Simulation summary

1. Cs2TeS2 (space group Cmc21): DFT-HSE06 calculated least direct gap 2.10 eV
2. KNa2B3O6 (space group P21/c): DFT-r2SCAN (remark: without LO-TO splitting) highest zone-center phonon frequency 1566 cm⁻¹